Computed values

formula; space group; system; theory; result
Li7Mn5O12; P2/m; Cr substituting for Mn (site 1 of 3), 1 in 10; r2SCAN meta-GGA; "DOS within ~0.4 eV of EF 0.038 states/eV per atom; DOS spin polarization near EF 59.60 %; net spin magnetisation per cell 35 μB; max. atomic spin moment ms 3.435 μB"
hexagonal InYGa; P-62m, No. 189; -; SCAN; DOS within ~0.4 eV of EF 0.516 states/eV per atom
monoclinic Hf2NbSnS8; P2/m, No. 10; point defect N_S (next to 1 Hf and 2 Sn), substitution level 1/16; HISS; DOS within ~0.4 eV of EF 0.102 states/eV per atom
Sc4PdZnAl2; R-3m; -; r²SCAN-L; DOS within ~0.4 eV of EF 0.658 states/eV per atom
tetragonal Ti5Se4; I4/m, No. 87; -; DFT-LDA; DOS within ~0.4 eV of EF 0.750 states/eV per atom
orthorhombic Zr2TaGe6; C222, No. 21; -; optB86b-vdW; DOS within ~0.4 eV of EF 0.337 states/eV per atom
tetragonal NbMo4Pt2Cu; P-4m2, No. 115; -; HSE06 hybrid DFT; DOS within ~0.4 eV of EF 0.556 states/eV per atom
tetragonal TaNb4Cu4Si4; I4/m, No. 87; -; DFT-LDA; DOS within ~0.4 eV of EF 0.329 states/eV per atom
V2FeS4; C2/m; -; TPSS; "DOS within ~0.4 eV of EF 0.752 states/eV per atom; DOS spin polarization near EF -5.99 %; max. atomic spin moment ms 2.346 μB"
antiperovskite Ca3GeN; -; point defect Ge_N⁰, cell size N_atoms = 35; DFT (PBEsol); DOS within ~0.4 eV of EF 0.626 states/eV per atom
MoAl5; P6322; -; HSE06 hybrid DFT; DOS within ~0.4 eV of EF 0.150 states/eV per atom
trigonal Ti3TaGa2N2; P3m1, No. 156; -; r2SCAN meta-GGA; DOS within ~0.4 eV of EF 0.424 states/eV per atom
hexagonal SrLaPt2P2; P63/mmc, No. 194; point defect La_Pt⁰, cell size N_atoms = 48; DFT (PBEsol); DOS within ~0.4 eV of EF 0.372 states/eV per atom
trigonal HfNbMo2N4; P3m1, No. 156; point defect V_Nb⁰, cell size N_atoms = 32; HSE06 hybrid DFT; DOS within ~0.4 eV of EF 0.361 states/eV per atom
monoclinic Sc4FeGa; C2/c, No. 15; -; mBEEF; DOS within ~0.4 eV of EF 0.923 states/eV per atom
tetragonal Ir2RhCo4Ni; P4/mmm, No. 123; point defect Co_Ni⁰, cell size N_atoms = 32; DFT (PBEsol); "DOS within ~0.4 eV of EF 1.545 states/eV per atom; DOS spin polarization near EF -5.62 %; net spin magnetisation per cell 19.39 μB; max. atomic spin moment ms 1.199 μB"